Computed values

Crystal & Space group & System & Functional & Remark & Result \\
\hline
Lu2Si2O7 & P21/m & - & MACE-MPA-0+D3(BJ) (machine-learned potential) & - & ΔEf -3.5 eV atom⁻¹ \\
Cs2LiInCl6 & P4/mmm & -0.8% equibiaxial strain in (001) & PBEsol & doubtful: the differences between the cells may be largely numerical noise or rounding & CBM effective mass 0.60 mₑ \\
WRe3Se5Te3 & P3m1 & - & r²SCAN & - & DOS near EF (about ±0.4 eV) 0.418 states/eV per atom; spin polarization around the Fermi energy 60.87 %; largest atomic spin magnetic moment 0.799 μ_B \\
ordered K0.5Li0.5NbO3 & R3m & - & PW91 & - & calculated Eg^dir 2.191 eV \\
Zn2VAsO7 & C2/m & C2/m ordering, 100% unlike pairs & PBEsol & - & density ρ 4.651 g/cm3; mean nearest-neighbor separation 1.779 Å; unit-cell parameter a 10.67 Å; cell length b 8.710 Å; lattice parameter c 6.221 Å; β angle of the conventional unit cell 114.4 deg \\
NiPd & Pm-3m & - & EAM (force field) & - & cell volume per atom 13 Å³/atom \\
ordered FeSe0.5Te0.5 & Pmmn & - & PBE & - & DOS near EF (about ±0.2 eV) 0.973 states/eV per atom; spin polarization around the Fermi energy -21.46 %; largest atomic spin magnetic moment 1.595 μ_B \\
PtSSe & - & isolated sheet & RPBE & doubtful & ionization energy 6.3 eV \\